Simulation summary

When TlIn2TiI6 (P1) is calculated with hybrid DFT (HSE06), the calculated bandgap is 1.8 eV.
When C4H16I4N2O2Pb (P21/c) is calculated with hybrid DFT (HSE06), the calculated bandgap is 2.6 eV.